{"compound": "TiSc2N3", "space_group": "I4/mmm", "method": "r2SCAN+rVV10", "shear modulus [GPa]": 187, "Young's modulus [GPa]": 446}
{"compound": "Sc3BiS6", "space_group": "P21/m", "method": "Boltzmann equation in r2SCAN+rVV10", "share of the lattice thermal conductivity that is tunnelling between modes at 300 K by the Boltzmann equation in r2SCAN [%]": 20.62, "ratio of the best direction's lattice thermal conductivity to the worst's at 300 K by the Boltzmann equation in r2SCAN": 2.44, "lattice thermal conductivity in its worst direction at 300 K by the Boltzmann equation in r2SCAN [W/(m K)]": 1.14, "mean width of the phonons, as a share of their frequency, at 300 K by the Boltzmann equation in r2SCAN [%]": 2.65, "mean lattice thermal conductivity at 300 K by the Boltzmann equation in r2SCAN [W/(m K)]": 1.84}
{"compound": "SrTi(AsO4)2", "space_group": "C2/m", "method": "r2SCAN meta-GGA", "net moment [μB per atom]": 0.00}
{"compound": "HgCu2PbTe2S2", "space_group": "C2", "method": "r2SCAN+rVV10", "density [g/cm³]": 6.84, "energy above competing phases [meV/atom]": 117, "cohesive energy [eV/atom]": 3.10, "states at Fermi level [per eV per atom]": 0.21}
{"compound": "AlCu5Pt4", "space_group": "P-1", "method": "r2SCAN meta-GGA", "bulk modulus [GPa]": 203}
{"compound": "hexagonal La2O2S", "method": "HSE06 hybrid DFT", "net moment [μB per atom]": 0.00}
{"compound": "Sr7Au3", "space_group": "P63mc", "method": "r2SCAN meta-GGA", "net moment [μB per atom]": 0.00}
{"compound": "CdHgMg2S4", "space_group": "I-42m", "method": "HSE06 hybrid DFT", "calculated least direct gap [eV]": 2.58}
{"compound": "SnZrMg2", "space_group": "P4/mmm", "method": "r2SCAN meta-GGA", "width of the hyperbolic range of photon energy [eV]": 0.00, "chroma C*": 4, "lightness L*": 75, "redness a*": 2, "yellowness b*": 3, "least plasma energy over polarisations [eV]": 3.56}
{"compound": "LaRh2GeP", "space_group": "P4/nmm", "method": "r2SCAN meta-GGA", "resistivity at 300 K of a square wire 8 nm wide in r2SCAN, with any correction for spin-orbit coupling [μΩ cm]": 54.1, "Drude lifetime of the electrons at 300 K in r2SCAN, with any correction for spin-orbit coupling [fs]": 6.4, "phonon-limited resistivity at 77 K by Ziman's formula in r2SCAN, with any correction for spin-orbit coupling [μΩ cm]": 8.74, "plasma energy in r2SCAN, with any correction for spin-orbit coupling [eV]": 3.80, "rise of the phonon-limited resistivity with temperature at 300 K [% per K]": 0.361, "ratio of the highest to the lowest resistivity by direction in r2SCAN, with any correction for spin-orbit coupling": 2.88}
{"compound": "scheelite-type CaMoO4", "space_group": "I41/a", "system": "(001) surface", "method": "r2SCAN meta-GGA", "surface energy [J/m²]": 0.56}
{"compound": "GaFe7", "space_group": "P4/mmm", "method": "r2SCAN+rVV10", "energy of formation [eV per atom]": -0.07}
{"compound": "In2Ga3As3S3", "space_group": "P31m", "method": "HSE06 hybrid DFT", "calculated least direct gap [eV]": 1.63}
{"compound": "CaBi2Te4", "space_group": "R-3m", "method": "HSE06 hybrid DFT", "net moment [μB per atom]": 0.00}
{"compound": "olivine-type Ca2GeS4", "method": "r2SCAN+rVV10, harmonic", "lowest phonon among the waves that double the cell (negative if imaginary) by r2SCAN [cm⁻¹]": 29, "highest phonon at Γ without the LO shift by r2SCAN [cm⁻¹]": 412, "lowest optical phonon at Γ (negative if imaginary) by r2SCAN [cm⁻¹]": 43, "mean phonon frequency by r2SCAN [cm⁻¹]": 215, "zero-point energy by r2SCAN [meV per atom]": 40.1, "ratio of the lowest phonon gap's upper edge to its lower (1 if there is no gap) by r2SCAN": 1.16}
{"compound": "AlSiO3", "space_group": "P-31m", "method": "HSE06 hybrid DFT", "energy of formation [eV per atom]": -2.81}
{"compound": "WCa3O6", "space_group": "P21/c", "system": "temperature: 300, mass of: W, mass: 96.0", "method": "Boltzmann equation in r2SCAN, with W's mass set to 96", "share of the lattice thermal conductivity that is tunnelling between modes at 300 K by the Boltzmann equation in r2SCAN, with one element's mass changed [%]": 27.34, "share of the heat-carrying phonons' scattering that is by four-phonon collisions at 300 K by the Boltzmann equation in r2SCAN, with one element's mass changed [%]": 22.1, "free path beyond which half of the heat is carried at 300 K by the Boltzmann equation in r2SCAN, with one element's mass changed [nm]": 12.1, "lattice thermal conductivity along a at 300 K by the Boltzmann equation in r2SCAN, with one element's mass changed [W/(m K)]": 2.26, "lattice thermal conductivity along b at 300 K by the Boltzmann equation in r2SCAN, with one element's mass changed [W/(m K)]": 2.60, "lattice thermal conductivity along c at 300 K by the Boltzmann equation in r2SCAN, with one element's mass changed [W/(m K)]": 2.38}
{"compound": "CaIrIn4", "space_group": "Pmma", "method": "the Boltzmann equation for a metal (on r2SCAN's electron-phonon coupling, with PBEsol's spin-orbit correction)", "mean free path of electrons at 300 K in r2SCAN, with any correction for spin-orbit coupling [nm]": 14.8, "phonon-limited resistivity at 300 K [μΩ cm]": 23.12, "resistivity at 300 K of a square wire 8 nm wide in r2SCAN, with any correction for spin-orbit coupling [μΩ cm]": 31.1, "Drude lifetime of the electrons at 300 K in r2SCAN, with any correction for spin-orbit coupling [fs]": 19.3, "ratio of the highest to the lowest resistivity by direction in r2SCAN, with any correction for spin-orbit coupling": 2.78, "phonon-limited resistivity at 300 K along the best direction in r2SCAN, with any correction for spin-orbit coupling [μΩ cm]": 14.43}
{"compound": "Hg5O2F5", "space_group": "P-1", "method": "r2SCAN+rVV10", "net moment [μB per atom]": 0.00}
{"compound": "WTi4N4", "space_group": "I4/m", "method": "the bands' velocities (r2SCAN, with PBEsol's spin-orbit correction)", "plasma energy in r2SCAN, with any correction for spin-orbit coupling [eV]": 3.85}
{"compound": "SrI4", "space_group": "P-1", "method": "r2SCAN meta-GGA", "bulk modulus [GPa]": 11}
{"compound": "Ti3Co2Ga3", "space_group": "P-62m", "method": "r2SCAN meta-GGA", "energy of formation [eV per atom]": -0.48}
{"compound": "CdCu2GeSeS3", "space_group": "Cm", "system": "temperature: 300", "method": "HSE06 hybrid DFT", "lattice thermal conductivity along c at 300 K by the Boltzmann equation in HSE06 [W/(m K)]": 4.18}
{"compound": "γ-Sn3N4", "method": "r2SCAN meta-GGA", "lattice thermal conductivity along a at 300 K by the Boltzmann equation in r2SCAN [W/(m K)]": 43.28, "lattice thermal conductivity along b at 300 K by the Boltzmann equation in r2SCAN [W/(m K)]": 43.28, "lattice thermal conductivity along c at 300 K by the Boltzmann equation in r2SCAN [W/(m K)]": 43.28, "free path beyond which half of the heat is carried at 300 K by the Boltzmann equation in r2SCAN [nm]": 327.3, "mean lattice thermal conductivity with one isotope of each element at 300 K by the Boltzmann equation in r2SCAN [W/(m K)]": 46.06, "share of the heat-carrying phonons' scattering that is by four-phonon collisions at 300 K by the Boltzmann equation in r2SCAN [%]": 2.4}
{"compound": "GaIn3O6", "space_group": "R3", "system": "temperature: 900, bands: hse06, carriers: electrons, doping: 19", "method": "strained cells' stresses (r2SCAN)", "longitudinal modulus, as AMSET was given it [GPa]": 285}
{"compound": "Al2GeTe", "space_group": "P-4m2", "method": "HSEsol", "calculated band gap [eV]": 0.93}
{"compound": "SnCdAg2Te3S", "space_group": "Cm", "method": "HSE06 hybrid DFT", "volume [Å³ per atom]": 31.5}
{"compound": "parsonsite (Pb2UO10P2)", "system": "(001) slab", "method": "r2SCAN meta-GGA", "surface energy [J/m²]": 0.37}
{"compound": "rock salt ScS", "space_group": "Fm-3m", "method": "r2SCAN meta-GGA", "phonon-limited resistivity at 300 K along the best direction in r2SCAN, with any correction for spin-orbit coupling [μΩ cm]": 31.76, "product of density and phonon-limited resistivity at 300 K [μΩ cm g/cm³]": 114.7}
{"compound": "AgCuO2", "space_group": "C2/m", "system": "temperature: 300", "method": "Boltzmann equation in PET-OMat, on a structure that the potential relaxed and DFT didn't", "mean lattice thermal conductivity at 300 K by the Boltzmann equation in a learned potential [W/(m K)]": 21.06, "lattice thermal conductivity in its best direction at 300 K by the Boltzmann equation in a learned potential [W/(m K)]": 44.14, "lattice thermal conductivity in its worst direction at 300 K by the Boltzmann equation in a learned potential [W/(m K)]": 2.03, "ratio of the best direction's lattice thermal conductivity to the worst's at 300 K by the Boltzmann equation in a learned potential": 21.77, "mean lattice thermal conductivity with one isotope of each element at 300 K by the Boltzmann equation in a learned potential [W/(m K)]": 21.43, "mean width of the phonons, as a share of their frequency, at 300 K by the Boltzmann equation in a learned potential [%]": 1.80}
{"compound": "Pr2Zn7Al", "space_group": "P-4m2", "method": "r2SCAN meta-GGA", "energy of formation [eV per atom]": -0.40}
{"compound": "FeMnY2O6", "space_group": "P21/c", "method": "r2SCAN meta-GGA", "largest atomic moment [μB]": 3.83, "magnetisation [T]": 0.41, "lead of parallel spins over the best other order [meV per magnetic atom]": -106}